Calculations on Sr4TaO6 (R-3c) with DFT-r2SCAN yield a formation energy of -3.00 eV per atom. Calculations on MgCdSb4SiBr8 (Cm) with r2SCAN+rVV10 yield a formation energy of -0.81 eV per atom. Calculations on Mg3V2O8 (magnesium orthovanadate) (Cmce) with r2SCAN+U yield a formation energy of -2.77 eV per atom. Calculations on NaV2Mo2O8(AsO4) (P-1) with r2SCAN+rVV10 yield a formation energy of -2.16 eV per atom. Calculations on Ca5Ni2O9 (P321) with r2SCAN+U+rVV10 yield a formation energy of -2.39 eV per atom. With r2SCAN+rVV10, we obtain for ZrSnO3 (R-3) a formation energy of -2.70 eV per atom. Calculations on CuAlSi2As4 (Pmn21) with DFT-r2SCAN yield a formation energy of -0.21 eV per atom. Calculations on YPd2Ga (Pnma) with DFT-r2SCAN yield a formation energy of -0.92 eV per atom. With DFT-r2SCAN, we obtain for Cd2Zr3O8 (C2/m) a formation energy of -2.87 eV per atom. Calculations on K8Sr8BiV7O32 (P1) with DFT-r2SCAN yield a formation energy of -2.73 eV per atom. With DFT-r2SCAN, we obtain for FeGa (Pmna) a formation energy of -0.04 eV per atom. With DFT-r2SCAN, we obtain for Pb2ScHf6N6 (P-3m1) a formation energy of -1.56 eV per atom. With r2SCAN+U, we obtain for Ni10Co5O16 (R-3m) a formation energy of -1.21 eV per atom. With DFT-r2SCAN, we obtain for Zn3W3O8 (P213) a formation energy of -1.77 eV per atom. With DFT-r2SCAN, we obtain for Ba8Hf8O23(O2) (Pmmm) a formation energy of -3.53 eV per atom. Calculations on Ba8Ru7O24 (P-3m1) with DFT-r2SCAN yield a formation energy of -2.06 eV per atom. With r2SCAN+rVV10, we obtain for W23Sn3Bi3 (Pma2) a formation energy of 0.05 eV per atom. With DFT-r2SCAN, we obtain for BeAl2SiO6 (Pnma) a formation energy of -3.09 eV per atom. Calculations on Ca4CdO5 (I4/m) with DFT-HSE06 yield a formation energy of -2.62 eV per atom. Calculations on K15Al17Se32 (P1) with DFT-r2SCAN yield a formation energy of -1.27 eV per atom. Calculations on Ta2WCo2Au2 (I4/mmm) with DFT-r2SCAN yield a formation energy of -0.03 eV per atom. With r2SCAN+rVV10, we obtain for Th(CO3)(OH)2 (P21) a formation energy of -2.24 eV per atom. Calculations on Co3Ir5 (Amm2) with DFT-r2SCAN yield a formation energy of 0.04 eV per atom. Calculations on CsCuS (Cmcm) with rev-vdW-DF2 yield a formation energy of -0.79 eV per atom.